Calculated properties

Crystal & System & Functional & Remark & net Bader charge of the sulfur atom under attack [e] & QTAIM charge of the leaving S atom [e] \\
\hline
a-GeS2 & reaction S-S + H2O → S-OH + H-S of one molecule with one S-S bond, at one 2.02 Å bond picked as typical, with the attacked S bonded to 1 S and 1 Ge, and the leaving S to 1 S and 1 Ge at an angle of 105° to the bond, before the molecule comes & r²SCAN+rVV10 & a learned potential made the glass & -0.28 & -0.29 \\